DFT results

Q: What does SCAN+rVV10 give for a mercury-on-silver substitution (HgAg) (5-fold site) in triclinic Ag2Mo2O7 (1 out of 8) (remark: doubtful: it includes the strain energy of another functional's geometry)?
A: The substitution energy is 0.81 eV.

Task: estimate the optB88-vdW result for a chlorine-on-oxygen substitution (ClO) (2-fold site) in ZnP2O4H4 in Pmma (1 out of 16) (remark: doubtful: it includes the strain energy of another functional's geometry).
Answer: substitution energy 4.39 eV

Q: What does r²SCAN+D3(BJ) give for an antimony-on-phosphorus substitution (SbP) in PH4I in P4/nmm (1 out of 8)?
A: The substitution energy is 1.87 eV.

Q: What does PET-MAD-S 1.6 (machine-learned potential) give for a cadmium-on-gallium substitution (CdGa) (site 1 of 5) in ZnIn4Ga5 in P1 (1 out of 15) (remark: doubtful)?
A: The substitution energy is 0.21 eV.

Q: What does rVV10 give for a vanadium-on-molybdenum substitution in 2H-MoTe2 (1 out of 8)?
A: The substitution energy is 0.05 eV.

Q: What does LDA give for I substituting for Se (site 2 of 3) in InGa3TeSe3 in P3m1 (1 in 12) (remark: doubtful: it includes the strain energy of another functional's geometry)?
A: The substitution energy is 0.69 eV.

Task: estimate the r²SCAN+rVV10 result for a nickel-on-palladium substitution (NiPd) (site 2 of 2) in Ca2Pd in P31m (1 out of 9).
Answer: substitution energy 1.71 eV

Q: What does MS1 give for a tin-on-magnesium substitution (SnMg) (next to 4 In and 8 Mg) in ordered Mg3In0.5Al0.5 in P4/mmm (1 out of 24) (remark: doubtful: it includes the strain energy of another functional's geometry)?
A: The substitution energy is -0.14 eV.

Q: What does MS-PBEl give for Sb substituting for Pb (site 1 of 2) in Pb7SnS8 in I4/mmm (1 in 14) (remark: doubtful: it includes the strain energy of another functional's geometry)?
A: The substitution energy is 1.36 eV.

Q: What does r2SCAN give for a tungsten-on-hafnium substitution (WHf) (site 1 of 4) in TiHf4NbC6 in P3m1 (1 out of 16) (remark: doubtful)?
A: The substitution energy is 1.95 eV.

Task: estimate the GAM result for a fluorine-on-oxygen substitution (FO) (site 2 of 2) in NaHgPO4 in Cmcm (1 out of 16) (remark: doubtful: it includes the strain energy of another functional's geometry).
Answer: substitution energy -0.66 eV

Task: estimate the PET-MAD-S 1.6 (machine-learned potential) result for an aluminum-on-tin substitution (AlSn) in ZrIrSn in P-62c (1 out of 12).
Answer: substitution energy -0.49 eV

Q: What does BLYP give for a germanium-on-antimony substitution (GeSb) in Cu4InSb in F-43m (1 out of 4) (remark: doubtful: it includes the strain energy of another functional's geometry)?
A: The substitution energy is -0.20 eV.

Task: estimate the optB88-vdW result for a zinc-on-gallium substitution (ZnGa) in Zr2PdNiCu2Ga2 in P-4m2 (1 out of 8) (remark: doubtful: it includes the strain energy of another functional's geometry).
Answer: substitution energy 0.44 eV

Task: estimate the MACE-MPA-0+D3(BJ) (machine-learned potential) result for a magnesium-on-zirconium substitution (MgZr) in BaZrO3 in I4/mcm (1 out of 8).
Answer: substitution energy 6.09 eV

Q: What does LDA give for Cl substituting for O in Na2LaO6I in R-3 (1 in 18) (remark: doubtful: it includes the strain energy of another functional's geometry)?
A: The substitution energy is 0.47 eV.

Q: What does HSE06 give for a zirconium-on-tantalum substitution (ZrTa) (site 2 of 4) in Ta4WTiC6 in P3m1 (1 out of 16) (remark: doubtful: it includes the strain energy of another functional's geometry)?
A: The substitution energy is -0.46 eV.

Q: What does PBEsol give for Pd substituting for Pt in Ca2Pt3Sn in R-3m (1 in 12)?
A: The substitution energy is 0.21 eV.

Q: What does vdW-DF-cx give for a germanium-on-gallium substitution (GeGa) (site 4 of 9) in Ir2Ga9 in Pc (1 out of 36) (remark: doubtful: it includes the strain energy of another functional's geometry)?
A: The substitution energy is 0.25 eV.

Task: estimate the PET-OMat-S (machine-learned potential) result for a cobalt-on-nickel substitution (CoNi) in Heusler LiNi2Ge (1 out of 16).
Answer: substitution energy 0.29 eV

Q: What does MACE-MPA-0 (machine-learned potential) give for a tungsten-on-molybdenum substitution (WMo) (site 3 of 4) in TaMo3 in P-1 (1 out of 24)?
A: The substitution energy is 0.09 eV.

Task: estimate the MACE-MPA-0 (machine-learned potential) result for a copper-on-zinc substitution (CuZn) in ordered Cd0.8Zn0.2O in R3m (1 out of 4).
Answer: substitution energy 2.26 eV

Task: estimate the r²SCAN+D3(BJ) result for an antimony-on-tellurium substitution (SbTe) (site 2 of 3) in ordered TiPtSe2.5Te1.5 in P3m1 (1 out of 9).
Answer: substitution energy 0.11 eV

Q: What does rMS-RPBEl give for an indium-on-aluminum substitution (InAl) in YPt4Ga2Al in R-3m (1 out of 4) (remark: doubtful: it includes the strain energy of another functional's geometry)?
A: The substitution energy is 2.19 eV.

Task: estimate the r2SCAN result for Ga substituting for Al (site 2 of 2) in MnFeAl2 in I-4m2 (1 in 18).
Answer: substitution energy 0.23 eV

Q: What does PET-OMAD-S (machine-learned potential) give for a phosphorus-on-antimony substitution (PSb) in ordered In0.75Al0.25As0.75Sb0.25 in Pmm2 (1 out of 4)?
A: The substitution energy is -0.50 eV.

Q: What does HSE06 give for an antimony-on-hafnium substitution (SbHf) in rocksalt HfN in Fm-3m (1 out of 27)?
A: The substitution energy is 7.69 eV.

Q: What does PBEsol give for a phosphorus-on-selenium substitution (PSe) (site 2 of 2) in La8GeSe7 in I4/mmm (1 out of 14)?
A: The substitution energy is 0.65 eV.

Task: estimate the PET-MAD-S 1.6 (machine-learned potential) result for Zn substituting for Al in LaAl2Ge2 in P-3m1 (1 in 12).
Answer: substitution energy -0.09 eV

Q: What does LDA give for a copper-on-silver substitution (CuAg) in TaCo4Ag in F-43m (1 out of 4) (remark: doubtful: it includes the strain energy of another functional's geometry)?
A: The substitution energy is -0.40 eV.

Task: estimate the PBEsol result for Ge substituting for Al in Sr3Pt4Al4 in I-42m (1 in 12).
Answer: substitution energy 0.13 eV

Task: estimate the PBEsol result for a platinum-on-nickel substitution (PtNi) in Rb2NiBr4Cl2 in I4/mmm (1 out of 4).
Answer: substitution energy -0.62 eV